Calculated properties

With HSE06, we obtain for chalcopyrite zinc tin phosphide (I-42d) (+2% biaxial strain in the (001) plane) a lattice strain perpendicular to the (001) planes of -1.911 %.

With PBEsol, we obtain for LiRhSe<sub>2</sub> (P-3m1) (at 4 GPa) an a-axis lattice constant of 3.727 Å, a D<sub>calc</sub> of 6.753 g/cm³ and an average nearest-neighbor distance ⟨d<sub>NN</sub>⟩ of 2.516 Å.

Calculations on VSn2Pt2S10 (P-3m1) with rev-vdW-DF2 yield a total magnetic moment per atom of 0.1 μ_B/atom.

Calculations on V<sub>2</sub>MoGe (Ama2) with r²SCAN yield a formation energy from the elements of -0.4 eV per atom.

With r²SCAN, we obtain for Mn<sub>2</sub>Pt<sub>2</sub>Ni<sub>7</sub> (C2/m) a total magnetic moment per atom of 1.2 μ_B/atom.

With PBEsol, we obtain for La<sub>2</sub>Hf<sub>2</sub>SiO<sub>9</sub> (C2/m) (remark: doubtful) a directional harmonic mean hole mass ⟨1/m<sub>h</sub>*⟩⁻¹ of 1.794 m₀.

Calculations on Cu<sub>5</sub>Al<sub>6</sub> (Immm) with PBEsol yield an average volume per atom of 14 A^3/atom.

Calculations on MgSnP2O8 (C2/m) with MACE-MPA-0 (machine-learned potential) (remark: without LO-TO splitting) yield an ω<sub>max</sub>(Γ) of 1161 1/cm.

Calculations on Hg<sub>4</sub>Mg<sub>2</sub>SeTe<sub>5</sub> (Cm) with LDA yield an average volume per atom of 33 A^3/atom.

With WC, we obtain for Sn<sub>5</sub>CdTe<sub>6</sub> (C2/m) (+2% uniaxial strain along [010]) a calculated energy gap of 0.0 eV.

With r²SCAN, we obtain for Zn<sub>2</sub>Ga<sub>3</sub>AlO<sub>8</sub> (R-3m) an average volume per atom of 10 A^3/atom.

Calculations on Al4B3As7 (R3m) with PET-OMAD-S (machine-learned potential) yield a bulk modulus K of 83 GPa.

Calculations on NiCo<sub>2</sub>Pd (P3m1) with HSEsol yield a calculated energy gap of 0.0 eV.

Calculations on FeCoAl2 (P4/mmm) with SevenNet-0 (machine-learned potential) yield an isotropic shear modulus μ (Hill approximation) of 84.67 GPa, a polycrystalline Young's modulus (Hill) of 221.8 GPa, a single-crystal elastic constant C11 of 255.0 GPa, a single-crystal elastic constant C12 of 163.1 GPa, a single-crystal elastic constant C13 of 161.2 GPa and a single-crystal elastic constant C33 of 269.1 GPa.

With HSE12, we obtain for CaIr2Sn7 (I4/mmm) an average volume per atom of 23 A^3/atom.

With rVV10, we obtain for La<sub>4</sub>PdCuZn<sub>2</sub> (P-6m2) a D<sub>calc</sub> of 6.458 g/cm³, an average nearest-neighbor distance ⟨d<sub>NN</sub>⟩ of 2.883 Å, an a-axis lattice constant of 4.534 Å and an avg. NN distance at the La site (6 neighbors) of 3.148 Å.

With PBEsol, we obtain for Ba<sub>8</sub>Cu<sub>3</sub>Au<sub>3</sub>Zn<sub>2</sub> (Fmm2) (Fmm2 order with 25% unlike pairs) an electronic density of states near the Fermi level (within about 0.4 eV) of 0.756 states/eV per atom and a ΔE relative to the Fmm2 ordered structure (100% unlike pairs) of -2.186 meV/atom.

With PBEsol, we obtain for Ba<sub>3</sub>Al<sub>2</sub>Ge<sub>2</sub> (Immm) a calculated energy gap of 0.0 eV.

With HSE06, we obtain for Ca<sub>2</sub>Sr<sub>2</sub>SiGe (P-4m2) a calculated minimum vertical band gap of 0.869 eV.

With PBEsol, we obtain for RuAgF<sub>6</sub> (R-3) (+1.2% uniaxial strain along [0001]) a calculated energy gap of 0.5 eV.

With SevenNet-0 (machine-learned potential), we obtain for MoCr<sub>2</sub>Ge (Ama2) (at 6 GPa) an average volume per atom of 13 A^3/atom.

With HSE06, we obtain for C<sub>4</sub>H<sub>7</sub>I<sub>2</sub>NS<sub>2</sub> (Cc) (+2.4% uniaxial strain along [010], other dimensions held) a calculated minimum vertical band gap of 3.238 eV.

With PBEsol, we obtain for MnFe<sub>8</sub>Pt<sub>3</sub> (Pmmm) (remark: not the ground state) a formation energy from the elements of 0.0 eV per atom.

Calculations on Sn2SiSSe5 (P3m1) with rVV10 yield a formation energy from the elements of -0.3 eV per atom.